Simulation summary

With HSE06, we obtain for a tetragonal ZnGeP2(101)/tetragonal CuGaS2(101) heterostructure, lattice match 2 (remark: this method missed its lab check) a valence offset (film less substrate) of 0.24 eV and a conduction offset (film less substrate) of -0.08 eV.
In the lab, the interface of SiC with GaN shows a valence band offset of 1.02 eV (in size, on 6H-SiC, type-II) and a conduction band offset of 0.62 eV (in size, on 6H-SiC, type-II). Calculations on a cubic GaN(111)A/SiC(111)B [F-43m] heterostructure, lattice match 3 with r2SCAN+rVV10 (remark: not checked against measurements) yield a valence offset (film less substrate) of -0.07 eV and a conduction offset (film less substrate) of 0.39 eV.
With r2SCAN+rVV10 with HSE06 band edges, we obtain for an orthorhombic YScO3(001)/orthorhombic ZnAs(010) heterostructure a valence offset (film less substrate) of -3.13 eV and a conduction offset (film less substrate) of 2.26 eV.
With r2SCAN+rVV10 with HSE06 band edges, we obtain for a tetragonal Si3Ge(210) [diamond structure (310)]/orthorhombic FeSe2(101) heterostructure a valence offset (film less substrate) of 0.19 eV and a conduction offset (film less substrate) of -0.54 eV.
With r2SCAN+rVV10 with HSE06 band edges, we obtain for a hexagonal SrP(10-10)/orthorhombic GdScO3(001) heterostructure (remark: 4f levels left out) a valence offset (film less substrate) of 3.44 eV and a conduction offset (film less substrate) of -1.70 eV.
Calculations on a trigonal CaZn2P2(0001)/rhombohedral TlBiS2(0001) heterostructure with r2SCAN+rVV10 with HSE06 band edges (remark: this method missed its lab check) yield a valence offset (film less substrate) of -0.07 eV and a conduction offset (film less substrate) of 1.19 eV.
Calculations on a cubic PtAs2(100)/tetragonal CuBSe2(110) heterostructure with r2SCAN+rVV10 with HSE06 band edges (remark: this method missed its lab check) yield a valence offset (film less substrate) of 0.36 eV and a conduction offset (film less substrate) of -1.34 eV.
Calculations on P3121 BiPO4(10-10) on I-42d CuAlS2(101) with r2SCAN+rVV10 with HSE06 band edges yield a valence offset (film less substrate) of -3.35 eV and a conduction offset (film less substrate) of -1.57 eV.
Calculations on a tetragonal ZnSnP2(101)/tetragonal CuAlSe2(101) heterostructure, lattice match 2 with HSE06 (remark: this method missed its lab check) yield a valence offset (film less substrate) of 0.25 eV and a conduction offset (film less substrate) of -0.33 eV.
Calculations on Pm-3m PbTiO3(100) on C2/m In2Si2O7(110) with r2SCAN+rVV10 with HSE06 band edges yield a valence offset (film less substrate) of 2.19 eV and a conduction offset (film less substrate) of 0.14 eV.
Calculations on a tetragonal ZnSnAs2(100)/tetragonal AlInAs2(001) [zincblende (100)] heterostructure, lattice match 3 with r2SCAN+rVV10 with HSE06 band edges (remark: not checked against measurements) yield a valence offset (film less substrate) of 0.34 eV.
Calculations on a tetragonal Pb2ZrTiO6(110) [perovskite (100)]/orthorhombic Bi2Al4O9(001) heterostructure with r2SCAN+rVV10 with HSE06 band edges yield a valence offset (film less substrate) of 0.70 eV and a conduction offset (film less substrate) of 0.00 eV.
Calculations on P-3m1 SrMg2Sb2(0001) on R-3m GeSb2Te4(0001) with r2SCAN+rVV10 with HSE06 band edges (remark: this method missed its lab check) yield a valence offset (film less substrate) of 0.05 eV and a conduction offset (film less substrate) of 1.22 eV.
Calculations on a rhombohedral GeSb2Te4(0001)/rhombohedral GeTe(11-20) heterostructure with r2SCAN+rVV10 with HSE06 band edges (remark: this method missed its lab check) yield a valence offset (film less substrate) of 0.02 eV and a conduction offset (film less substrate) of -0.46 eV.
Calculations on a tetragonal AlGaAs2(001) [zincblende (100)]/cubic PtP2(100) heterostructure with r2SCAN+rVV10 with HSE06 band edges (remark: this method missed its lab check) yield a valence offset (film less substrate) of -0.54 eV.
Calculations on an orthorhombic BaTiO3(100)/hexagonal WSe2(0001) heterostructure with r2SCAN+rVV10 with HSE06 band edges yield a valence offset (film less substrate) of -2.01 eV and a conduction offset (film less substrate) of 0.11 eV.
With r2SCAN+rVV10, we obtain for a cubic AlAs(100)/tetragonal ZnSnAs2(100) heterostructure, lattice match 3 (remark: not checked against measurements) a valence offset (film less substrate) of -0.69 eV and a conduction offset (film less substrate) of 0.70 eV.
Calculations on a cubic GaN(110)/cubic IrSb3(110) heterostructure with r2SCAN+rVV10 with HSE06 band edges yield a valence offset (film less substrate) of -1.88 eV and a conduction offset (film less substrate) of 0.43 eV.
With r2SCAN+rVV10, we obtain for I-42d CuInS2(110) on F-43m SiGe(110) (remark: not checked against measurements) a valence offset (film less substrate) of -0.47 eV.
Calculations on a hexagonal NaO(10-10)/cubic Cu2O(110) heterostructure with r2SCAN+rVV10 with HSE06 band edges yield a valence offset (film less substrate) of -1.43 eV and a conduction offset (film less substrate) of 0.59 eV.
Calculations on R3m Sb2TeSe2(0001) on Pn-3m Cu2O(111) with r2SCAN+rVV10 with HSE06 band edges (remark: this method missed its lab check) yield a valence offset (film less substrate) of 0.30 eV.
With r2SCAN+rVV10 with HSE06 band edges, we obtain for an orthorhombic Cd2GeAs4(100)/cubic GaP(111)B heterostructure a valence offset (film less substrate) of 0.66 eV and a conduction offset (film less substrate) of -0.81 eV.
With r2SCAN+rVV10 with HSE06 band edges, we obtain for Pnma GeS(100) on Pnnm FeSe2(001) a valence offset (film less substrate) of 0.06 eV and a conduction offset (film less substrate) of 0.19 eV.
With r2SCAN+rVV10 with HSE06 band edges, we obtain for an orthorhombic Cd2GeAs4(001)/trigonal Er2O2Se(01-11) heterostructure (remark: 4f levels left out) a valence offset (film less substrate) of 0.90 eV and a conduction offset (film less substrate) of -1.34 eV.
Calculations on a cubic GeTe(110)/tetragonal ZnGeAs2(101) heterostructure with r2SCAN+rVV10 with HSE06 band edges (remark: this method missed its lab check) yield a valence offset (film less substrate) of 0.37 eV and a conduction offset (film less substrate) of -0.39 eV.
With r2SCAN+rVV10 with HSE06 band edges, we obtain for Pbam Bi2Al4O9(001) on Pbca ZnSb(100) a valence offset (film less substrate) of -2.74 eV and a conduction offset (film less substrate) of 0.50 eV.
With r2SCAN+rVV10 with HSE06 band edges, we obtain for a cubic KMgH3(100)/orthorhombic LaYO3(100) heterostructure a valence offset (film less substrate) of 1.18 eV and a conduction offset (film less substrate) of -1.49 eV.
With r2SCAN+rVV10 with HSE06 band edges, we obtain for a cubic PtAs2(110)/cubic Ca3PN(110) heterostructure a valence offset (film less substrate) of -0.22 eV and a conduction offset (film less substrate) of -1.20 eV.
Calculations on a tetragonal Ga2AsP(001) [zincblende (100)]/tetragonal ZnGeAs2(100) heterostructure, lattice match 3 with r2SCAN+rVV10 with dielectric-dependent hybrid r2SCAN band edges (remark: not checked against measurements) yield a valence offset (film less substrate) of -0.34 eV and a conduction offset (film less substrate) of 0.53 eV.
Calculations on Fd-3m C(110) on C2/c SnNb2O6(100) with r2SCAN+rVV10 with HSE06 band edges yield a valence offset (film less substrate) of -0.50 eV and a conduction offset (film less substrate) of 2.32 eV.
With r2SCAN+rVV10 with HSE06 band edges, we obtain for an orthorhombic Ag3PS4(010)/orthorhombic Cd2GeAs4(100) heterostructure a valence offset (film less substrate) of -0.75 eV and a conduction offset (film less substrate) of 0.81 eV.
Calculations on a cubic Cu3TaSe4(100)/tetragonal Pb2ZrTiO6(110) [perovskite (100)] heterostructure with r2SCAN+rVV10 with HSE06 band edges yield a valence offset (film less substrate) of 0.34 eV and a conduction offset (film less substrate) of -0.37 eV.